rhombohedral CdZn5S5Se in #146, neutral Cu_i defect, 24-atom cell / r2SCAN meta-GGA (remark: doubtful) / net spin magnetization integrated over the cell 0.333 Bohr magnetons / maximum site-projected spin moment 0.052 Bohr magnetons